First-principles data

Formula; Symmetry; Case; Method; Remark; Result
monoclinic tantalum tetrachloride (TaCl₄); C2/m, monoclinic; neutral vacant Cl site (Va_Cl) (site 3 of 3), 40-atom supercell; PBEsol+SOC; -; "total magnetic moment per cell 0.979 μ_B; largest local magnetic moment (spin contribution) 0.308 μ_B; largest single-atom μ_orb (magnitude) 0.102 μ_B"
monoclinic Cu₂Li₂O₆Te; C2/m, monoclinic; Hg replacing Li (Hg_Li), 1/8 substitution; r2SCAN meta-GGA; doubtful: two programs disagree under PBEsol; total magnetic moment per cell 0.093 μ_B
delafossite copper gallium oxide; R3̄m, rhombohedral; Cr replacing Cu (Cr_Cu), Cr doping level: 14.3%; PBEsol+SOC; -; "total magnetic moment per cell 4.968 μ_B; largest local magnetic moment (spin contribution) 3.822 μ_B; largest single-atom μ_orb (magnitude) 0.008 μ_B"
Ba2IrZnO6; Fm-3m; Cl substituting for O, 1 in 18; r2SCAN meta-GGA; not the ground state; "total magnetic moment per cell 8 μ_B; largest local magnetic moment (spin contribution) 1.296 μ_B"
tetragonal magnesium tantalate (MgTa₂O₆); P4₂/mnm, tetragonal; Cd replacing Ta (Cd_Ta), 1/8 substitution; DFT-LDA; doubtful: the moment doesn't fit the electron count, so bands are partly filled on this k-mesh; "total magnetic moment per cell 1.857 μ_B; largest local magnetic moment (spin contribution) 0.226 μ_B"
GaS; R-3m; Al substituting for S, 1 in 26; r²SCAN+rVV10; -; "total magnetic moment per cell 1 μ_B; largest local magnetic moment (spin contribution) 0.142 μ_B"
monoclinic F₅FeH₂K₂O; C2/c, monoclinic; neutral O self-interstitial (Oᵢ), 44-atom supercell; DFT-LDA; -; "total magnetic moment per cell 20 μ_B; largest local magnetic moment (spin contribution) 4.258 μ_B"
Mg2SeI2; -; Cl substituting for Se in a sheet, 1 in 9; r²SCAN+D3(BJ)-ATM; doubtful; "total magnetic moment per cell 0.500 μ_B; largest local magnetic moment (spin contribution) 0.016 μ_B"
rhombohedral Ba₄NiO₆; R3̄c, rhombohedral; neutral vacant O site (Va_O), 44-atom supercell; AK13; -; "total magnetic moment per cell 1.999 μ_B; largest local magnetic moment (spin contribution) 0.766 μ_B"
orthorhombic Br₂CaClNa; Cmcm, orthorhombic; neutral Na-on-Ca antisite defect (Na_Ca), 30-atom supercell; r²SCAN+D4; -; "total magnetic moment per cell 1 μ_B; largest local magnetic moment (spin contribution) 0.135 μ_B"
Mg4STe3; Pmn21; Sb substituting for Mg (site 3 of 3), 1 in 16; TM; -; "total magnetic moment per cell 1 μ_B; largest local magnetic moment (spin contribution) 0.288 μ_B"
monoclinic Al₇InN₈; Cm, monoclinic; neutral vacant Al site (Va_Al) (site 3 of 5), 32-atom supercell; AM05; -; "total magnetic moment per cell 3 μ_B; largest local magnetic moment (spin contribution) 0.466 μ_B"
chalcopyrite AgAlS2; I-42d; Ru substituting for Al, 1 in 10; PBEsol+SOC; -; "total magnetic moment per cell 1.006 μ_B; largest local magnetic moment (spin contribution) 0.582 μ_B; largest single-atom μ_orb (magnitude) 0.143 μ_B"
cubic AlCoFeNi; F4̄3m, cubic; Ru replacing Co (Ru_Co), 1/8 substitution; HSE06 hybrid DFT; doubtful; total magnetic moment per cell 46.68 μ_B
tetragonal AgAlMg₂Te₄; I4̄2m, tetragonal; Sb replacing Te (Sb_Te), 1/20 substitution; DFT-LDA; -; "total magnetic moment per cell 0.995 μ_B; largest local magnetic moment (spin contribution) 0.419 μ_B"
tetradymite-type Sb₂SeTe₂; R3̄m, rhombohedral; Fe replacing Sb (Fe_Sb), 1/14 substitution; HSE06 hybrid DFT; -; "total magnetic moment per cell 5 μ_B; largest local magnetic moment (spin contribution) 3.567 μ_B"
monoclinic AlO₆Sc₃; C2/m, monoclinic; Ti replacing Sc (Ti_Sc) (5-fold site), 1/12 substitution; r2SCAN meta-GGA; -; "total magnetic moment per cell 1 μ_B; largest local magnetic moment (spin contribution) 0.709 μ_B"
Li2B2S5; Cmcm; Ge substituting for B, 1 in 8; r2SCAN meta-GGA; -; "total magnetic moment per cell 1 μ_B; largest local magnetic moment (spin contribution) 0.203 μ_B"
trigonal O₈SiSrV₂; P3̄, trigonal; neutral interstitial Cu (Cuᵢ), 36-atom supercell; GGA-PBEsol; -; total magnetic moment per cell 1 μ_B
trigonal HfPt₂S₃Se₃; P3m1, trigonal; Sb replacing Se (Sb_Se) (site 2 of 3), 1/12 substitution; DFT-LDA; doubtful; "total magnetic moment per cell 0.000 μ_B; largest local magnetic moment (spin contribution) 0.000 μ_B"
rhombohedral Al₂GaO₆Sc; R3, rhombohedral; Zn replacing Al (Zn_Al) (site 2 of 2), 1/8 substitution; GGA-PBEsol; -; "total magnetic moment per cell 0.999 μ_B; largest local magnetic moment (spin contribution) 0.086 μ_B"
tetragonal Li₂MnSe₄Sn; I4̄, tetragonal; neutral vacant Se site (Va_Se), 32-atom supercell; r²SCAN+rVV10; -; "total magnetic moment per cell 0.000 μ_B; largest local magnetic moment (spin contribution) 4.434 μ_B"
monoclinic Br₅Cs₂Li₃; C2/m, monoclinic; Se replacing Br (Se_Br) (4-fold site), 1/15 substitution; r²SCAN+D3(BJ); -; "total magnetic moment per cell 1 μ_B; largest local magnetic moment (spin contribution) 0.330 μ_B"
rock-salt MnN; Fm-3m; Bi substituting for Mn, 1 in 16; r2SCAN meta-GGA; "not the ground state; doubtful"; total magnetic moment per cell 57.02 μ_B